DFT-LDA gives SO2 [P42/mnm, No. 136] (remark: doubtful: it includes the strain energy of another functional's geometry) a structural energy difference relative to the Aea2 form of 838.9 meV atom⁻¹.